Computed values

1. rhombohedral As2 S1 Se2 (R3m): HSE06 + SOC intrinsic Seebeck coefficient at 600 K -240 μV K⁻¹, intrinsic Seebeck coefficient at 900 K -171 μV K⁻¹